{"compound": "In2Al3GaAs4P2", "space_group": "Cm, monoclinic", "method": "DD-r2SCANH+SOC", "theoretical band gap [eV]": 1.45}
{"compound": "BaAuZn2Ga", "space_group": "I4mm, tetragonal", "method": "r²SCAN", "theoretical band gap [eV]": 0.00}